DFT results

With rev-vdW-DF2, we obtain for the band of the antisymmetric Si-Cl stretch of Cl bonded to Si (2 modes per cell) at the reacting site after the step SiHCl3(g) → SiCl3* + H* (at two bonded surface atoms (bare Si and bare Si)) on otherwise H-covered Si(110) (1.3 nm² cell) (remark: the product may have lower forms) a harmonic wavenumber (intensity-weighted mean) of 536 cm-1.